Simulation summary

formula & symmetry & case & lab value & functional & result \\
\hline
cubic perovskite NiCaH$_{3}$ (221) surface & - & spin polarisation off & - & r2SCAN+rVV10 & surface energy per unit area 1.3 J/m² \\
Al$_{2}$NaRbGeSi & #129 & - & - & r2SCAN & density 3.01 g/cc; E$_{coh}$ 3.11 eV per atom; density of states at the Fermi level 0.143 per eV per atom \\
NaOH & Cmc21 & - & - & r2SCAN+rVV10 & calculated minimum vertical gap of the isolated monolayer minus its band gap 0.00 eV; IP of the freestanding monolayer 4.34 eV; ΔE$_{vac}$ across an isolated layer 0.00 eV; calculated bandgap difference ΔE$_{g}$ (isolated layer minus bulk crystal) -0.88 eV; total magnetic moment per area of an isolated single layer 0 μB per nm² \\
Lu5Pt2Sn & I4/mcm & - & - & r2SCAN & volume per atom 24 Å³/atom \\
BaCu4As2 & R-3m & (0001) surface & - & r2SCAN & surface energy per unit area 0.8 J/m² \\
beta-zinc molybdenum oxide & - & - & - & r2SCAN & net spin moment 0.0 μB/atom \\
Ta$_{4}$SiTe$_{4}$ & #72 & - & - & r2SCAN & net spin moment 0.0 μB/atom \\
Cu$_{3}$Ni$_{2}$Y & #191 & - & - & r2SCAN & net spin moment 0.0 μB/atom \\
3C-SiC grown at T = 1800 °C with anion share 0.8 and doped with Al to a concentration of 10^19.5 cm^-3 & - & - & - & HSE06 defect energies in mass action & log10 of the hole concentration in cm⁻³ 19.35; supersaturation (μ − μ$_{sat}$) -0.231 eV \\
chalcopyrite AGS & #122 & - & band gap 2.73 eV (chalcopyrite, 300 K) & HSE06+D3 & calculated E$_{gap}$ 2.4 eV \\
Si–S–Si dimer capped by HO– on the left and –OH on the right under +0.5% applied strain & - & - & - & VASP (PBE, initial state) & O(1s) core-electron binding energy shift 0.36 eV \\
RbVO$_{4}$H$_{2}$ & #43 & - & - & r2SCAN & net spin moment 0.0 μB/atom \\
L12 Pd$_{3}$Ti (111) surface & - & - & - & learned potential, on a structure that it relaxed and DFT didn't & MLIP adsorption energy of C (MLIP-relaxed structure, no DFT relaxation) 3.45 eV; E$_{ads}$ of CH$_{3}$ (MLIP energy and geometry, no DFT relaxation) 0.43 eV; C adsorption energy minus CH$_{3}$ adsorption energy from a machine-learned potential (geometry optimised with that potential, not DFT) 3.02 eV \\
SnCoHf & #216 & interstitial O & - & r2SCAN & binding energy of an extra oxygen atom to the host lattice 2.51 eV; excess volume of the cell with one added O atom over the pristine cell 7.7 Å3; change in total magnetization of the cell upon insertion of one O atom 1.59 Bohr magnetons \\
rocksalt lutetium monosulfide & - & - & - & r2SCAN+rVV10 & density 9.02 g/cc; energy relative to competing phases -35 meV per atom; E$_{coh}$ 5.95 eV per atom; density of states at the Fermi level 0.40 per eV per atom \\
InTl$_{2}$KCl$_{4}$ & #139 & - & - & r2SCAN+rVV10 & net spin moment 0.0 μB/atom \\
NaSbSe$_{2}$ & #15 & neutral vacancy on the Se sublattice & - & r2SCAN+rVV10 & vacancy-induced Δμ$_{tot}$ 0.00 Bohr magnetons \\
Ca$_{3}$PBrCl$_{2}$ & #123 & - & - & PBEsol & formation energy -2.0 eV per atom \\
NiTh$_{2}$C$_{2}$ & #139 & - & - & r2SCAN & net spin moment 0.0 μB/atom \\
KNaMoO4 & Cmcm & - & - & LDA & net spin moment 0.0 μB/atom \\
NV⁻ in diamond with cap Si and back Si at (0, 0, −1)% strain, 1% ¹³C and 10% ²⁹Si & - & - & - & VASP (HSE06) and PyCCE & isotropic hyperfine coupling of ¹³C at C1 124 MHz; nuclear memories per centre 0.462; T$_{2}$,Ramsey 2.40 µs \\
intermetallic Nd$_{3}$CuAl$_{5}$ & P2/m, No. 10 & - & - & r2SCAN & volumetric elastic modulus 71 GPa; modulus of elasticity in shear 53 GPa; tensile modulus 127 GPa \\
TlRu$_{2}$Er$_{2}$ & #65 & - & - & r2SCAN & volume per atom 22 Å³/atom \\
Cu2WS4 & P-42m & - & - & r2SCAN+rVV10 & volume per atom 21 Å³/atom \\